DFT results

- CuY (Cmcm): PET-OMat-S (machine-learned potential) volume 21 Å³/atom